Calculated properties

LDA gives orthorhombic ordered Sn₀.₂₅Ge₀.₆₂₅Si₀.₁₂₅ in Fmm2, no. 42 a configurational energy (I4̄ ordering taken as zero) of 21.64 meV per atom.